{"compound": "amorphous phase of InGaZnO4 (3 K/ps quench)", "system": "Zn atom (bonded to 5 O at 2.00 to 2.30 Å), quenched structure 8, no defects", "method": "r²SCAN with semicore states", "remark": "such values missed their lab check; a learned potential made the glass", "⁶⁷Zn quadrupole coupling constant (C_Q) [MHz]": -21.4}